Calculated properties

According to r²SCAN, an O atom (bonded to 1 In and 2 Ga at 1.81 to 2.07 Å) in InGaZnO4 with an amorphous structure (defect-free, quenched sample 6) (remark: such values missed their lab check; a learned potential made the glass) has a ¹⁷O quadrupole coupling constant (C_Q) of 5.50 MHz and a quadrupolar asymmetry parameter η_Q of 0.32.